hematite (ferric oxide), gap: own, wavelength: 193, thickness: 500 by r2SCAN+U with independent particles and r2SCAN+U's gap, at long wavelengths -> static refractive index in the independent-particle approximation 2.53, long-wavelength birefringence in the independent-particle approximation 0.152 [measured: refractive index 3.042 (trigonal, 293 K), size of the birefringence 0.28 (hematite, at 589 nm, uniaxial negative)]
Ba<sub>16</sub>GeO<sub>17</sub> in P2<sub>1</sub>/m, no. 11, gap: HSE06, wavelength: 589, thickness: 500 by r2SCAN+rVV10 with independent particles and HSE06's gap, at long wavelengths -> static refractive index in the independent-particle approximation 2.00, long-wavelength birefringence in the independent-particle approximation 0.123
TaBi<sub>2</sub>YBa<sub>4</sub>O<sub>12</sub> in P2/m, no. 10, gap: HSE06, wavelength: 589, thickness: 500 by r2SCAN with independent particles and HSE06's gap, at long wavelengths -> static refractive index in the independent-particle approximation 2.17, long-wavelength birefringence in the independent-particle approximation 0.162
BAsO<sub>3</sub> in Pna2<sub>1</sub>, no. 33, gap: HSE06, wavelength: 355, thickness: 500 by r2SCAN with independent particles and HSE06's gap, at long wavelengths -> static refractive index in the independent-particle approximation 1.64, long-wavelength birefringence in the independent-particle approximation 0.118
Mg<sub>2</sub>Ba<sub>4</sub>B<sub>3</sub>C<sub>9</sub>O<sub>15</sub>N<sub>9</sub> in R3, no. 146, gap: HSE06, wavelength: 589, thickness: 500 by r2SCAN with independent particles and HSE06's gap, at long wavelengths -> static refractive index in the independent-particle approximation 1.80, long-wavelength birefringence in the independent-particle approximation 0.264
As<sub>10</sub>S<sub>12</sub>O<sub>12</sub> in R-3m, no. 166, gap: HSE06, wavelength: 589, thickness: 500 by r2SCAN with independent particles and HSE06's gap, at long wavelengths -> static refractive index in the independent-particle approximation 2.10, long-wavelength birefringence in the independent-particle approximation 0.033
ScHgCsSe<sub>3</sub> in P3m1, no. 156, gap: HSE06, wavelength: 2000, thickness: 500 by r2SCAN with independent particles and HSE06's gap, at long wavelengths -> static refractive index in the independent-particle approximation 2.58, long-wavelength birefringence in the independent-particle approximation 0.002
LiGaWMo2O8 in Cmc21, gap: HSE06, wavelength: 633, thickness: 500 by r2SCAN with independent particles and HSE06's gap, at long wavelengths -> static refractive index in the independent-particle approximation 2.58, long-wavelength birefringence in the independent-particle approximation 0.621